Task: estimate the the Bethe-Salpeter equation (on r2SCAN's bands) result for (B2P3H12)(BF4) (P1).
Answer: E<sub>b</sub>^BSE (lowest singlet exciton) 1.925 eV, splitting between the lowest singlet and the lowest bright exciton 0.000 meV, energy spacing from the lowest singlet exciton (S<sub>1</sub>) to the first nondark one 0.000 meV, first bright exciton's total oscillator strength 3.68 per nm³, lowest bright exciton oscillator strength for optimally polarised light 11.1 per nm³ and E(S<sub>1</sub>) − E(T<sub>1</sub>) 755.4 meV

Task: estimate the the Bethe-Salpeter equation (on r2SCAN's bands) result for Sr<sub>2</sub>RuPbC<sub>24</sub>H<sub>24</sub>Cl<sub>8</sub> (P-1, triclinic).
Answer: E<sub>b</sub>^BSE (lowest singlet exciton) 1.942 eV and E(S<sub>1</sub>) − E(T<sub>1</sub>) 507.2 meV